First-principles data

We ran HSE on an As DB [one Al, one Ga, one In back-bonded] near the Al₂O₃/As-terminated In₀.₅Ga₀.₅As(001) interface (1.0 Å into the In0.5Ga0.5As from interface 2, the lower As-terminated (001) face of In0.5Ga0.5As against Al2O3, total charge 0, reaction: As-H + NH3 → As-NH2 + H2) (remark: one path at one site in one model; an end point may not be fully relaxed; the path dips below its end; not checked against measurements) and found that its energy of the final state relative to the neutral passivated site alone and NH3 in the gas is 1.74 eV.

We ran RPBE//r²SCAN+rVV10 on the reaction Ca(PMe3)* + 2 F* → Ca vacancy + CaF2(PMe3)(g) at a top Ca atom (originally bonded to 7 F) on CaF2(111) (1.52 nm² cell) (remark: not checked against measurements) and found that its desorption energy of the etch product is 4.19 eV.

When the reaction NiCp(NO)* → Ni(cyclo[CCHCHCHCH])(NO)* + H* on Ni/Si-terminated NiSi(111) precovered with 4.3 I per nm² (1.16 nm² cell) is calculated with harmonic transition-state theory on RPBE//rev-vdW-DF2 (remark: the barrier may be too high, as the path starts above the reactants' lowest state; the layer rearranges into a higher form than its reference, and a lower one may exist; may be too fast, as any rise to the separated fragments isn't counted), the log10 of the reaction probability per collision from the gas (300 °C, if the layer doesn't block it) is -24.3.

We ran ωB97X-D3(BJ) on gaseous MgCp(CF3) (name: (cyclopentadienyl)(trifluoromethyl)magnesium) and found that its Hirshfeld charge on the Mg atom is 0.58 e, its Hirshfeld charge on the cyclopentadienyl ligand is -0.17 e and its Hirshfeld charge on the trifluoromethyl ligand is -0.41 e.

We ran LAK on r²SCAN geometries on tin-doped GeO₂ in the rutile (P42/mnm) structure (Sn on 4.17% of Ge sites, 1.5×10²¹ Sn atoms per cm³) (without spin-orbit coupling, periodic arrangement of neutral dopant atoms, undoped bulk r2SCAN cell dimensions) (remark: not checked against measurements) and found that its shift of the valence band edge on doping (aligned at the host's cores) is -0.015 eV, its spectral weight kept by the valence band edge is 99 %, its share of the valence band edge on Sn is 0.0 %, its shift of the conduction band edge on doping (aligned at the host's cores) is 0.090 eV, its spectral weight kept by the conduction band edge is 99 % and its share of the conduction band edge on Sn is 2.2 %.

We ran r²SCAN on Cl:CdS in the wurtzite (P6₃mc) structure at [Cl] = 2.8×10²⁰ cm⁻³, i.e. 1.39% of the S sites (ordered doping with neutral centers, lattice parameters constrained to undoped r2SCAN+rVV10 values, excluding spin-orbit coupling) (remark: the same calculation in HSE06 missed its lab check) and found that its optical effective mass along c (undoped host with as many electrons in rigid bands) is 0.287 m_e and its optical effective mass perpendicular to c (undoped host with as many electrons in rigid bands) is 0.314 m_e.

We ran r²SCAN+rVV10 on RuCp2 adsorbed on amorphous Ta2O5 with 4.7 OH per nm² (non-dissociative adsorption, θ = 0.79 nm⁻²) (remark: not checked against measurements; one small patch, and a learned potential made the glass; the surface is metastable, as it has a lower form) and found that its adsorption energy (negative if bound) is -1.13 eV.

When polar orthorhombic (Pca21) ZrO2 with uncompensated vacancies on 1.56% of the O sites (clamped to the polar phase's (111) plane at -2% biaxial strain, in its own lowest orientation, Zr32O63 cell) is calculated with r²SCAN+rVV10, the mean Bader charge of Zr is 2.65 e and the mean Bader charge of O is -1.34 e.

We ran optB88-vdW//rev-vdW-DF2 on the surface step SiHOC(CF₃)(CHC(CF₃)(O))* → SiOC(CF₃)(CHC(CF₃)(O))* + H* on the Rh(100) surface (remark: the same calculation in rev-vdW-DF2 missed its lab check; further bonds break past the saddle) and found that its activation barrier from the adsorbed reactant is 0.47 eV.

When an isolated Os adatom on the bare AlN(10-10) surface is calculated with HSE06//r²SCAN+rVV10 (remark: the same calculation in r2SCAN+rVV10 missed its lab check on barriers; assumes that the spin changes freely along the path; functionals disagree on its spin), the hopping diffusion barrier in the easiest direction is 0.375 eV and the hopping diffusion barrier in the second easiest direction is 1.389 eV.

We ran GGA-PBEsol on a single Ag adatom on Cu(100) with both in-plane lattice constants reduced by 1.5% (remark: the same calculation in r2SCAN+rVV10 missed its lab check on metal adatoms) and found that its adsorption energy from the free atom (negative if bound) is -2.765 eV.

When a F_{O}-Hᵢ pair in tetragonal hafnium silicate in I4₁/amd, no. 141 (charge -1, spin 1/2, about C1 symmetry, nucleus: Hf with 7 O at 2.16 to 2.34 Å and 1 F at 2.26 Å, with the most spin) is calculated with PBEsol on HSE06 geometries (remark: hardly checked against measurements for such a metal; this charge is never the stable one; the orbital term is left out, and may be large; the isotropic part lacks core polarization), the isotropic ¹⁷⁷Hf hyperfine coupling a is 4.24 MHz and the axial ¹⁷⁷Hf hyperfine coupling b (A∥ = a + 2b) is -11.2 MHz.